Simulation summary

PBEsol gives FeB-type ZrGe a mean density of states in a window of roughly ±0.2 eV centred on E_F of 0.227 states/eV per atom.